First-principles data

ordered Mg0.5Zn0.5F2 (space group Cmmm)
functional: PBE
lowest optical phonon at the zone centre (negative if imaginary): 78.41 cm⁻¹
mean electronic relative permittivity: 2.218

Al1 O6 Sc1 Y2 (space group R-3)
functional: PBEsol
lowest optical phonon at the zone centre (negative if imaginary): 118.3 cm⁻¹